Computed values

At the LDA level, As substituting for Se (8-fold site) in CmSe2 (P4/nmm) (1 in 16) (remark: doubtful: it includes the strain energy of another functional's geometry) shows a substitution energy of 0.2 eV.
At the r2SCAN+rVV10 level, nickel on the zirconium site (Ni_Zr) in Zr3O (#182) (1 in 18) (remark: doubtful: it includes the strain energy of another functional's geometry) shows a substitution energy of 1.6 eV.
According to PBEsol, In substituting for Ag (site 3 of 3) in Ag2Cu (C2/m) (1 in 24) has a substitution energy of -0.3 eV.
According to SevenNet-0+D3(BJ) (machine-learned potential), oxygen on the nitrogen site (O_N) (site 3 of 3) in Ga4N3P (#6) (1 in 12) has a substitution energy of -2.0 eV.